According to r²SCAN, Al diffusion via vacancies in IrO₂ [P4₂/mnm] (on Ir's site, paired with a vacancy of Ir) has a net Bader charge of the Al atom in the transition state of 2.60 e, a transition-state aluminum magnetic moment of 0.01 μB, a saddle-point relaxation volume of -1.1 Å3 and a shortest Al-O interatomic distance at the saddle point of 1.84 Å.
According to ωB97M-V//ωB97X-D3(BJ), the gas-phase dissociative ionization e⁻ + InH2(AsH3) → InH(AsH3) + H⁺ + 2 e⁻ (remark: not checked against measurements) has a minimum energy thermochemically required for the reaction at 0 K of 15.00 eV.
At the transition-state theory on HSE06-D3(BJ)//r²SCAN+rVV10 with a CCSD(T) cluster correction level, the etch step (*N)2(*NH)SiCl + HF(g) → (*N)2SiClF···*NH2 (HF adding across the Si-N back bond (to *NH)) on β-Si3N4(0001) with 6.0 NH2 and 6.0 NH per nm² (1.50 nm² cell) (remark: r2SCAN+rVV10 missed its lab check on barriers) shows a log10 of the forward rate per vacant site (s⁻¹) from the gas at a reactant partial pressure of 1 Torr and 250 °C of -8.5, a log10 of the forward rate per vacant site (s⁻¹) from the gas at a reactant partial pressure of 1 Torr and 600 °C of -4.2, a log10(k/s⁻¹) for barrier crossing from the adsorbed state at 25 °C of -18.0, a log10(k/s⁻¹) for barrier crossing from the adsorbed state at 250 °C of -5.0 and a log10(k/s⁻¹) for barrier crossing from the adsorbed state at 600 °C of 2.0.
According to r²SCAN+rVV10, the α-PbO₂ form of TiO₂ co-doped on the Ti sublattice with 1 Al and 1 V per 8 formula units (lowest arrangement found, stress-free) (remark: this method missed its lab check; these methods wrongly put other TiO2 phases below rutile; the α-PbO2-type cell's phonons weren't tested) has an energy relative to rutile of -30.5 meV per formula unit.
At the ωB97X-D3(BJ) level, gaseous ZnMe(OSiH3)⁺ (doublet, cation of: methyl(siloxo)zinc) shows a Zn–C distance of 1.911 Å, a Zn–O distance of 1.898 Å and a θ(C–Zn–O) of 180 deg.
According to BEEF-vdW on rev-vdW-DF2 geometries, an ordered monolayer of the phosphonic acid C12H27O3P (R-PO(OH)2 → RPO3H* + ½ H2, R = dodecyl) on pristine (111) facet of Rh (3.22 molecules per nm², 1 per cell) (remark: not checked against measurements) has a grafting energy per molecule from the vapour onto the ungrafted surface (favourable when negative) of -1.85 eV and a φ (uncoated substrate) of 5.37 eV.
According to RPBE//rev-vdW-DF2, OBO adsorbed on Mo(321) (remark: the same calculation in rev-vdW-DF2 missed its lab check) has an E_form (ref. H₂O(g), BH₃(g), H₂(g)) of -3.90 eV.
At the harmonic transition-state theory on optB88-vdW//rev-vdW-DF2 level, Cl atom transfer from adsorbed SiClI₂ to the Si-terminated (112) surface of tetragonal WSi₂, leaving SiI₂* (remark: the same calculation in rev-vdW-DF2 missed its lab check on barriers; a pose with a barely broken bond is lower; no saddle was found on the path) shows a log10 of the reverse reaction rate per site in s⁻¹ at unit coverages and 300 °C of 6.7.
At the r²SCAN+rVV10 level, complex of Mo_W and a nearby H adatom in unsupported monolayer 2H-WS₂ (remark: such values missed their lab check) shows an ε(0/−1) − E_v of 1.85 eV, an E_c − ε(0/−1) of 0.12 eV and a charge-state transition energy E(0/-1) on the absolute vacuum scale of -4.10 eV.
According to HSE, nitrogen substituting for oxygen in amorphous indium gallium zinc oxide (In:Ga:Zn = 4:1:1) (mean over sites, Fermi level at the conduction band minimum, against ½N2 and ½O2) (remark: a learned potential made the glass; not checked against measurements, and a related check on crystals missed) has a formation energy of the defect in the +1 charge state of 5.31 eV and a formation energy of the defect in the -1 charge state of 4.37 eV.
According to r²SCAN on r²SCAN+rVV10 geometries, a surface O atom (bonded to H and Hf, and to Hf of the adsorbate; 0.1 Å above the adsorbate-free surface's top heavy atom) beside reacted HfCp(NMe2)3 (split into C9H17HfN2 (on O) and C2H7N (with H from the slab, with no bond to the surface)) on amorphous HfO2 with 6.7 OH per nm² (coverage 0.84 per nm²) (remark: one small patch, and a learned potential made the glass; other products may be lower) has a ground-state q_Bader(O) of -1.30 e and a net Bader charge of the core-ionized oxygen atom, core-hole charge included of -0.80 e.
At the HSE06 (partly with r²SCAN force constants) + T-matrix and Boltzmann transport level, a C-for-O substitution in MgO [Fm3̄m] (neutral, 2 unpaired electrons, 1e20 defects/cm³, 300 K, relaxation-time approximation) (remark: the same calculation in r2SCAN missed its lab check; leaves out scattering by the defect's spin or reorientation; the change in the bonds probably reaches beyond the atoms calculated) shows a phonon frequency f_50 at 50% of the accumulated κ_ph of 6.0 THz and a MFP below which phonons contribute 50% of the lattice thermal conductivity of 34 nm.